First-principles data

- AlGa₂Hf₃NiRh₂ (No. 38): r²SCAN electrons per atom (filled shells, Hf 5d) 2.9, band centre from the Fermi level (filled shells, Hf 5d) -2.68 eV, electrons per atom (filled shells, Ni 3d) 8.9, band centre from the Fermi level (filled shells, Ni 3d) -2.13 eV, electrons per atom (filled shells, Rh 4d) 8.3, band centre from the Fermi level (filled shells, Rh 4d) -3.15 eV
- Cr₂FeMn (No. 216): r²SCAN electrons per atom (filled shells, Cr 3d) 5.1, band centre from the Fermi level (filled shells, Cr 3d) -2.56 eV, electrons per atom (filled shells, Mn 3d) 5.6, band centre from the Fermi level (filled shells, Mn 3d) -3.09 eV, electrons per atom (filled shells, Fe 3d) 6.9, band centre from the Fermi level (filled shells, Fe 3d) -2.17 eV
- CaMg3Si4O12 (C2): r²SCAN electrons per atom (filled shells, Si 3p) 0.9, band centre from the valence band top (filled shells, Si 3p) -4.23 eV, electrons per atom (filled shells, O 2p) 5.3, band centre from the valence band top (filled shells, O 2p) -2.41 eV
- FNO₃Xe (No. 14): r²SCAN+rVV10 electrons per atom (filled shells, Xe 5p) 4.7, band centre from the valence band top (filled shells, Xe 5p) -2.71 eV, electrons per atom (filled shells, N 2p) 1.8, band centre from the valence band top (filled shells, N 2p) -7.45 eV, electrons per atom (filled shells, O 2p) 4.4, band centre from the valence band top (filled shells, O 2p) -2.92 eV
- Ga₂MgPd₂ (No. 127): r²SCAN electrons per atom (filled shells, Pd 4d) 9.4, band centre from the Fermi level (filled shells, Pd 4d) -3.98 eV, electrons per atom (filled shells, Ga 4s) 1.2, band centre from the Fermi level (filled shells, Ga 4s) -7.48 eV, electrons per atom (filled shells, Ga 4p) 2.5, band centre from the Fermi level (filled shells, Ga 4p) -3.77 eV
- orthorhombic perovskite CoLuO₃: r²SCAN+U electrons per atom (filled shells, Lu 5d) 1.2, band centre from the valence band top (filled shells, Lu 5d) -3.34 eV, electrons per atom (filled shells, Lu 4f) 14, band centre from the valence band top (filled shells, Lu 4f) -1.80 eV, electrons per atom (filled shells, Co 3d) 7.2, band centre from the valence band top (filled shells, Co 3d) -2.22 eV
- FeGa₂Rh₄Sc (No. 123): r²SCAN electrons per atom (filled shells, Sc 3d) 1.8, band centre from the Fermi level (filled shells, Sc 3d) -3.11 eV, electrons per atom (filled shells, Fe 3d) 6.4, band centre from the Fermi level (filled shells, Fe 3d) -3.98 eV, electrons per atom (filled shells, Rh 4d) 8.4, band centre from the Fermi level (filled shells, Rh 4d) -3.03 eV
- ZrTa2Mo (Immm): r²SCAN electrons per atom (filled shells, Zr 4d) 3.0, band centre from the Fermi level (filled shells, Zr 4d) -1.75 eV, electrons per atom (filled shells, Ta 5d) 4.0, band centre from the Fermi level (filled shells, Ta 5d) -1.75 eV, electrons per atom (filled shells, Mo 4d) 5.4, band centre from the Fermi level (filled shells, Mo 4d) -1.77 eV